Calculated properties

[r²SCAN] orthorhombic ZnAuCuRh (space group Pmmm, orthorhombic): bare plasma frequency ω_pl = 5.27 eV, RMS Fermi velocity = 5.10 ×10⁵ m/s, figure of merit ρ_0λ = 10.5 ×10⁻¹⁶ Ω m², minimum plasma frequency = 4.92 eV, maximum plasma energy ħω_p = 5.59 eV, ρ_0λ along the best axis = 10.3 ×10⁻¹⁶ Ω m²